Crystal, System, Functional, Strain energy [meV/atom], Half-trace of the in-plane stress tensor (compression negative) [GPa]
ZnTe, "(001) biaxial strain, ε = +0.8%", PET-OMat-S (machine-learned potential), 0.548, 0.372